DFT results

With r²SCAN, we obtain for O4 Pb1 Tl2 [Fd-3m, cubic] a total magnetic moment per atom of 0.00 μB per atom.

With r²SCANh, we obtain for Pr2Zr2O7 [Fd-3m] (remark: 4f moments left out) a total magnetic moment per atom of 0.00 μB per atom.

Calculations on Al1 Sb1 Te1 Zn1 [R3m, rhombohedral] with r²SCAN+rVV10 yield a total magnetic moment per atom of 0.00 μB per atom.

With HSE06, we obtain for Mg1 O5 Zn4 [C2/m, monoclinic] a total magnetic moment per atom of 0.00 μB per atom.

With HSE06, we obtain for Cd2 Cu1 Ga1 S4 [Cm, monoclinic] a total magnetic moment per atom of 0.00 μB per atom.

With r²SCAN+rVV10, we obtain for La2 Pb1 Te4 [I-42d, tetragonal] a total magnetic moment per atom of 0.00 μB per atom.

Calculations on As3 La1 Rh6 Si1 [P-6m2, hexagonal] with r²SCAN yield a total magnetic moment per atom of 0.00 μB per atom.

With r²SCAN, we obtain for Mg4NiIn [P4/mmm] a total magnetic moment per atom of 0.00 μB per atom.

Calculations on C1 Te1 Y2 [P63/mmc, hexagonal] with r²SCAN yield a total magnetic moment per atom of 0.00 μB per atom.

With r²SCAN+rVV10, we obtain for Ba1 F1 P1 Zn1 [P4/nmm, tetragonal] a total magnetic moment per atom of 0.00 μB per atom.

Calculations on Ge2 Sb2 Y5 [Cmce, orthorhombic] with r²SCAN (remark: the magnetic order is undecided) yield a total magnetic moment per atom of 0.00 μB per atom.

With HSE06, we obtain for wurtz-stannite Ag2CdGeS4 a total magnetic moment per atom of 0.00 μB per atom.

With r²SCAN+rVV10, we obtain for Gd2H4S [R-3m] a total magnetic moment per atom of 0.00 μB per atom.

Calculations on O7 Si2 Sn2 [P-1, triclinic] with r²SCAN+rVV10 yield a total magnetic moment per atom of 0.00 μB per atom.

With r²SCAN, we obtain for TiTaTc2 [Fm-3m] a total magnetic moment per atom of 0.00 μB per atom.

With r²SCAN, we obtain for Au2 Ga2 Sr1 [P4/nmm, tetragonal] a total magnetic moment per atom of 0.00 μB per atom.

Calculations on Sc3AuN [Imma] with r²SCAN yield a total magnetic moment per atom of 0.00 μB per atom.

With r²SCAN, we obtain for Ta2Co [I4/mcm] a total magnetic moment per atom of 0.00 μB per atom.

Calculations on NaCu4Se3 [P4/mmm] with r²SCAN yield a total magnetic moment per atom of 0.00 μB per atom.

With r²SCAN, we obtain for Ag5 Mg6 Rh1 [Immm, orthorhombic] a total magnetic moment per atom of 0.00 μB per atom.

Calculations on Ba1 Mo2 O12 P2 [P21/c, monoclinic] with r²SCAN yield a total magnetic moment per atom of 0.00 μB per atom.

With r²SCAN, we obtain for Ge1 Ni5 [Cmme, orthorhombic] a total magnetic moment per atom of 0.00 μB per atom.

With r²SCAN, we obtain for hexagonal diamond silicon [P63/mmc, hexagonal] a total magnetic moment per atom of 0.00 μB per atom.

Calculations on Hf4 N4 Ti1 [I4/m, tetragonal] with PBEsol yield a total magnetic moment per atom of 0.00 μB per atom.